Calculated properties

ωB97X-D3(BJ) gives gaseous RuF2(CO)4 (name: tetracarbonyldifluororuthenium) a largest C-Ru-F angle of 176 degrees and a F-Ru-F angle of 88 degrees.
ωB97X-D3(BJ) gives gaseous RuF(CO)3⁺ (singlet, cation of: tricarbonylfluororuthenium) a largest C-Ru-F angle of 162 degrees.